1. HgS (space group P42/mnm), neutral S vacancy, 32-atom cell: r2SCAN+D4 theoretical largest gap near EF 0.782 eV, theoretical E_LUMO − E_HOMO 0.782 eV; vs observed: undoped HgS (α (trigonal)): band gap = 2.0 eV
2. ordered Ga0.6Al0.4P0.6Sb0.4 (space group Cm, #8), S replacing P (S_P) (site 2 of 2), 1 in 9: PET-OMat-S (machine-learned potential) ΔE_sub -0.07 eV
3. Ta2Nb2Ru (space group I4/mmm, #139), Sc replacing Ta (Sc_Ta), 1 in 10: r2SCAN meta-GGA a-axis length 3.216 angstrom, cell length c 16.48 angstrom, average of the 14 shortest interatomic distances from the doping site 3.012 angstrom, volumetric strain based on volume per atom 0.419 %
4. diplatinum silicide (Pt2Si) (space group P31m, #157), Mg replacing Si (Mg_Si) (site 1 of 2), 1 in 9: DFT (PBEsol) a-axis length 6.559 angstrom, cell length c 3.516 angstrom, average of the 9 shortest interatomic distances from the doping site 2.596 angstrom, volumetric strain based on volume per atom 1.263 %
5. Sc2HfIr3 (space group P4/mmm, #123), (110) slab, 8.8 Å film: TM work function 4.25 eV
6. CsNa2Bi (space group P-3m1), (0001) surface, 11.4 Å film: HSE06 hybrid DFT theoretical lowest direct band-gap energy E_dir 0.326 eV
7. Co2AlSi (space group Fm-3m, #225), (110) slab, 3.9 Å film: BEEF-vdW (remark: doubtful: it includes the strain energy of another functional's geometry) surface energy γ 1.85 J/m²
8. RuNi2Cu2Al5, (110) surface slab, about 8 Å thick (on the ordered crystal's own axes), with In for the outermost Al: HSE06 hybrid DFT work function 4.20 eV
9. Ti2MoSb (space group P4/mmm): PET-OMat-S (machine-learned potential) (remark: without LO-TO splitting) highest Γ-point phonon frequency 261 1/cm
10. Co7Al11Ge (space group P1, #1), close pair: r2SCAN meta-GGA DOS near EF (about ±0.4 eV) 0.468 states/eV per atom, E_int of the pair (< 0 for attraction) 0.418 eV
11. Mn2CoZn (space group P4mm, #99), (110) slab, 6.0 Å film: DFT (PBEsol) surface energy γ 2.63 J/m²
12. Au3Ag9Sn4 (space group P3m1, #156): DFT (PBEsol) DOS near EF (about ±0.4 eV) 0.340 states/eV per atom
13. RbInPo (space group Cmcm, #63), (001) slab, 5.5 Å film: TM electron affinity 2.35 eV
14. NbPtGe (space group Pnma, #62): r2SCAN meta-GGA cell volume per atom 16.0 Å^3/atom
15. YCu2O4 (space group C2/c, #15), Cl replacing O (Cl_O), 1 in 16: HSE12 (remark: doubtful: the cell isn't fully relaxed) DOS near EF (about ±0.4 eV) 0.000 states/eV per atom, total magnetization of the cell 5 Bohr magnetons, maximum local spin moment 0.746 Bohr magnetons
16. Ta4In (space group I4/m, #87), (001) slab, 6.9 Å film: r2SCAN meta-GGA surface energy γ 2.47 J/m²
17. MnCr2O8 (space group P-3, #147), nanosheet, 2 layers: mTASK net magnetic moment μ 0.27 μ_B/atom
18. Ni3Sn2Sb (space group Cmcm, #63), (110) slab, 5.9 Å film: HSE06 hybrid DFT theoretical band-gap energy 0.00 eV
19. iron trifluoride (FeF3) (space group I4_1/amd, #141), Co replacing Fe (Co_Fe), 1 in 8: GAM (remark: doubtful: it includes the strain energy of another functional's geometry) ΔE_sub 3.07 eV
20. Ti3Ru3Ni2Al2 (space group Amm2, #38): PET-OMat-S (machine-learned potential) E_form -0.66 eV per atom
21. ScZr4Co5 (space group P4/mmm, #123): DFT (PBEsol) bulk modulus 135 GPa
22. YScRhPt (space group P4mm, #99), (110) slab, 9.4 Å film: PET-OMAD-S (machine-learned potential) surface energy γ 1.21 J/m²
23. tetragonal yttrium orthoniobate (space group I4_1/a, #88), (001) slab, 5.4 Å film: DFT (PBEsol) valence band maximum below the vacuum level 7.28 eV
24. Ti2MoAu (space group P4/mmm): r2SCAN meta-GGA a-axis length 3.227 angstrom, cell length c 6.239 angstrom, mass density 9.934 g cm⁻³, average nearest-neighbor distance 2.732 angstrom, minimum distance between any two atoms 2.698 angstrom
25. ScRhAu2 (space group I-4m2, #119), (100) slab, 8.1 Å film: SG4 (remark: doubtful: it includes the strain energy of another functional's geometry) surface energy γ 1.79 J/m²
26. TaSn2SSe5 (space group Cm), sheet, 2 layers: r2SCAN+D3(BJ) cleavage energy 0.33 J/m²
27. Ru3Pt2 (space group I4/mmm), neutral Ru-on-Pt antisite, 25-atom cell: r2SCAN meta-GGA mean outward displacement of first-shell atoms from the defect site -0.029 angstrom, largest displacement magnitude among host-lattice atoms 0.038 angstrom
28. LiF2H (space group P6_3/mmc, #194), neutral Li monovacancy (V_Li), 32-atom cell: r2SCAN+rVV10 total magnetization of the cell 1 Bohr magnetons, maximum local spin moment 0.134 Bohr magnetons
29. Co3Pt2Ni4 (space group C2/m), (100) surface, 11.4 Å film: r2SCAN meta-GGA work function 4.64 eV
30. Sc3Ru2PdIn3 (space group P-62m), (10-10) surface, 19.8 Å film: HSE06 hybrid DFT work function 3.76 eV
31. VMoAs4 (space group Cm, #8): HSE06 hybrid DFT theoretical band-gap energy 0.00 eV
32. bcc niobium metal, Ru on a lattice site (Ru_Nb), 1 in 32: HSE12s DOS near EF (about ±0.4 eV) 1.169 states/eV per atom